G0W0@r²SCAN predicts that InBiSe₂ (space group P4/mmm, #123) has a lifetime of electrons at 2 eV by G0W0 of 5.1 fs, an inelastic mean free path of electrons at 2 eV by G0W0 of 6.8 nm, an inelastic mean free path of electrons at 5 eV by G0W0 of 1.3 nm, a lifetime of holes at 2 eV by G0W0 of 12.2 fs and an inelastic mean free path of holes at 2 eV by G0W0 of 6.0 nm.
r²SCAN gives NaCd12In (space group P-6) a density of 7.97 g/cm³, an energy above competing phases of 44 meV/atom, a cohesive energy of 1.17 eV/atom and a states at Fermi level of 0.31 per eV per atom.
r²SCAN+rVV10 gives Ga₂BaSi₂As₂ (space group R-3m, #166) a volume of 23.8 Å³/atom.
r²SCAN gives V₃Mg₃BaTlO₁₂ (space group C2/c, #15) a volume of 13.1 Å³/atom.
GGA-PBEsol gives Ru₄Sn₆ThTe₆ (space group R-3, #148) a shear modulus of 54 GPa and a Young's modulus of 135 GPa.
r²SCAN gives Fe4CoAlSi4 (space group R3m) a density of 6.78 g/cm³, an energy above competing phases of 27 meV/atom, a cohesive energy of 4.88 eV/atom and a states at Fermi level of 0.27 per eV per atom.
r²SCAN predicts that SiB2 (space group P6/mmm) has a net magnetic moment of 0.00 μB/atom.
r²SCAN predicts that OsRuW (space group Cmcm, #63) has a volume of 14.5 Å³/atom.
In experiments on Rb2Si4O9 (amorphous), the shear modulus is 18.2 GPa. r²SCAN gives Rb₂Si₄O₉ (space group P-1, #2) a shear modulus of 18 GPa and a Young's modulus of 44 GPa.
r²SCAN gives CdCuNb₆ (space group Pm-3, #200) a volume of 17.5 Å³/atom.
LDA against the same mixture relaxed again predicts that WInO₄ (space group Pnma, #62) (compare: mixture) has an energy in LDA above the mixture of its competing phases of 126 meV per atom.
HSE gives Sr2La3Nb3O14 (space group C2) a volume of 14.5 Å³/atom.
r²SCAN gives Na2Au (space group Fm-3m) a phonon-limited resistivity at 300 K of 44.2 μΩ cm.
perturbation theory (r²SCAN) gives Na2ZnPbSn4 (space group Cc) (temperature: 600, bands: hse06, carriers: holes, doping: 19) an electronic permittivity, as AMSET was given it of 27.3.
r²SCAN+rVV10 gives MoBi₂Te₂ (space group R-3m, #166) a formation energy of -0.02 eV/atom.
r²SCAN predicts that Hf2ZrTa4Nb8 (space group I4/m) has a computed band gap of 0.00 eV.